{"formula": "Mo2RhPt", "sg": "Pmmm", "xc": "DFT-HSE06", "theoretical E_g [eV]": 0.00}
{"formula": "Na4RaP2", "sg": "R-3m", "case": "-3% uniaxial strain along [1-100], other dimensions held", "xc": "DFT-PBEsol", "theoretical E_g^dir [eV]": 0.729}